NaCuZr2F11 [P-1], neutral F vacancy (site 5 of 6), 30-atom cell | DFT-PBEsol | cell spin magnetic moment: 1 Bohr magnetons | highest spin magnetic moment among all atomic sites: 0.429 Bohr magnetons